According to r²SCAN+U, CaMoTeO6 (P-421m) has a magnetic moment of 0.0 μB/atom. At the r²SCAN level, MnCrSe2Br (Pnma, no. 62) shows a volume of 23 Å³/atom. At the r²SCAN level, ZnFe2Se4 (I-4) shows a theoretical band gap of 0.7 eV. At the r²SCAN level, Ba3MgZn2Si3 (P-62m) shows a formation energy of -0.4 eV/atom. According to r²SCAN+U, K3NiSiO5 (P1, no. 1) has a volume of 18 Å³/atom. According to HSE, ordered CsGaTe1.5Se0.5 (Imm2, no. 44) has a theoretical band gap of 1.9 eV. According to r²SCAN, GdCu2 (Imma) has a volume of 18 Å³/atom. At the GGA-PBE level, HoAu (Cmcm, no. 63) shows a density of 12.68 g/cm³, an energy above competing phases of -86 meV/atom and a states at Fermi level of 0.69 per eV per atom. At the r²SCAN level, KHg2In (Fm-3m, no. 225) shows a density of 8.19 g/cm³, an energy above competing phases of 84 meV/atom, a cohesive energy of 1.22 eV/atom and a states at Fermi level of 0.46 per eV per atom. At the r²SCAN level, Sc3Pt4Ge4 (Immm, no. 71) shows a volume of 17 Å³/atom. At the r²SCAN+rVV10 level, KNiAs (P4/nmm, no. 129) shows a formation energy of -0.4 eV/atom. According to DD-r²SCANH with spin-orbit coupling, Y3Zn3N5 (R3m, no. 160) has a theoretical band gap of 1.7 eV. At the r²SCAN+U level, Sr2NiRuO6 (I4/m, no. 87) shows a magnetic moment of 0.4 μB/atom. At the r²SCAN+U level, NiFeBr2Cl2 (Imma, no. 74) shows a theoretical least direct gap of 2.18 eV. According to LDA against the same mixture, Zr2CuSb3 (P-4m2) (compare: mixture) has an energy in LDA above the mixture of its competing phases of 68 meV per atom. According to r²SCAN, NaCo3CrS5 (Cm, no. 8) has a volume of 18 Å³/atom.